Heusler MnRh2Ge (Fm-3m), (110) surface, 4.3 Å film by PBEsol → mean density of states in a window of roughly ±0.2 eV centred on E_F 0.637 states/eV per atom, spin polarization near the Fermi level 21.00 %, largest on-site spin moment 3.815 μB